Calculated properties

1. Sn2AuAg3 in P-3m1: HISS V/N 20 Å³ per atom
2. Ir in I4/mmm: PBEsol electronic DOS in a window of about ±0.2 eV centered on the Fermi energy 1.173 states/eV per atom, mean Fermi velocity ⟨vF⟩ 6.589 10⁵ m/s
3. Fe5W3 in P4/mmm, under 3 GPa: PBEsol+DMFT maximum long-time d-shell magnetic moment in the paramagnetic phase 1.482 Bohr magnetons, largest instantaneous d-shell magnetic moment 2.151 Bohr magnetons
4. Ir2SrO6 in P-31m, strained +5.4% in shear between [11-20] and [1-100]: M06-SX highest spin moment of any atom 0.001 Bohr magnetons
5. Al3Nb2Hf2 in P6/mmm: SCAN electronic DOS in a window of about ±0.2 eV centered on the Fermi energy 0.726 states/eV per atom
6. MnCoZn4 in P4/mmm: PBEsol+DMFT maximum long-time d-shell magnetic moment in the paramagnetic phase 2.776 Bohr magnetons, largest instantaneous d-shell magnetic moment 3.089 Bohr magnetons
7. NaRb2TeH in P4/mmm: SCAN theoretical electronic band gap 1.5 eV
8. ScSO in Cmce: r2SCAN (remark: doubtful) average electron effective mass 0.74 m₀
9. BiInS2 in C2/m: LDA (remark: doubtful: it includes the strain energy of another functional's geometry) E_form -0.5 eV per atom
10. CoBi2O6 in P-31m, +1.6% uniaxial strain along [0001]: r²SCAN+rVV10 V/N 12 Å³ per atom
11. lithium niobate-type TiMgO3: GW (G₀W₀@HSE06) theoretical smallest valence-to-conduction band gap at the same k-point 6.168 eV [lab value: TiMgO3 (geikielite, R-3): band gap = 3.7 eV]
12. WSe3 in Pm-3m, ε_biax = +2.4% in the (001) plane, all other strains zero: r2SCAN mean biaxial stress (tension positive) 4.095 GPa
13. AlAg in Pnma: LDA electronic DOS in a window of about ±0.2 eV centered on the Fermi energy 0.250 states/eV per atom
14. HfPbO4 in P-421m, on the lattice of HfSnO4: HSE06+BSE index of refraction n at a wavelength of 589 nm accounting for electron-hole attraction 2.257
15. La3Zn2Ga in P4/mmm, +1.5% biaxial strain in the (100) plane: r2SCAN electronic DOS in a window of about ±0.2 eV centered on the Fermi energy 1.022 states/eV per atom, elastic strain energy 2.312 meV per atom, mean biaxial stress (tension positive) 0.982 GPa
16. LiCuInAlTe4 in I-4, +2% uniaxial strain along [110]: r2SCAN elastic strain energy 1.830 meV per atom, uniaxial normal stress (compression negative) 0.959 GPa